Computed values

C12H8AgN5O3 (space group C2, no. 5), P = 1.5 GPa | r²SCAN+rVV10 | hole mass (harmonic mean over directions): 3.835 m_e
Mg3Hg2SeTe4 (space group R3m), -1% biaxial strain in the (0001) plane | r²SCAN | hole mass (harmonic mean over directions): 0.237 m_e | energy relative to the unstrained cell: 1.579 meV/atom | mean in-plane stress, positive in tension: -0.763 GPa
C13H6S12 (space group P-1, no. 2) | r²SCAN+D3(BJ) | hole mass (harmonic mean over directions): 1.251 m_e
C18H10Cl2O2S2 (space group P-1, no. 2), -2.4% axial strain in the [100] direction | HISS (remark: doubtful) | hole mass (harmonic mean over directions): 7.028 m_e
CaZrSe3 (calcium zirconium selenide) (space group Pnma, no. 62), in the SrZrSe3 lattice | LDA | hole mass (harmonic mean over directions): 0.627 m_e
SnCd6Se5Te2 (space group R3m) | r²SCAN | hole mass (harmonic mean over directions): 0.937 m_e
C16H12N8Se2 (space group P-1, no. 2) | LDA (remark: doubtful) | hole mass (harmonic mean over directions): 3.642 m_e
Mg5Zn2Se3Te4 (space group R3m) | LDA | hole mass (harmonic mean over directions): 0.382 m_e
Hf2In4SiO12 (space group P1, no. 1) | r²SCAN (remark: doubtful) | hole mass (harmonic mean over directions): 2.038 m_e
C2H9N4O4P (space group Cc, no. 9) | rVV10 (remark: doubtful) | hole mass (harmonic mean over directions): 5.230 m_e
YTaN2O (space group P4mm) | LAK (remark: doubtful) | hole mass (harmonic mean over directions): 1.229 m_e
ilmenite-type MgSiO3 | GGA-PBEsol (remark: doubtful) | hole mass (harmonic mean over directions): 2.300 m_e
SnTiBr6 (tin titanium bromide) (space group C2/m, no. 12) | rev-vdW-DF2 (remark: doubtful) | hole mass (harmonic mean over directions): 0.326 m_e
C11H17NO3 (space group P1, no. 1) | r²SCAN+D3(BJ) (remark: doubtful) | hole mass (harmonic mean over directions): 4.774 m_e
Bi4As2Se3 (space group P-3m1, no. 164) | GAM | hole mass (harmonic mean over directions): 0.449 m_e
LaYO3 (lanthanum yttrium oxide) (space group R-3, no. 148), (11-20)-plane biaxial strain: +1.5%, cell clamped out of plane | HSE (remark: doubtful) | hole mass (harmonic mean over directions): 1.499 m_e